First-principles data

(010) ordered Mg₀.₄Cd₀.₆Se₀.₄Te₀.₆ surface (Imm2), film 8.9 angstroms in thickness / HSE06 / mean nearest-neighbor separation 2.663 Å / distance between the top and bottom atomic planes of the slab 7.860 Å / smallest interatomic separation 2.534 Å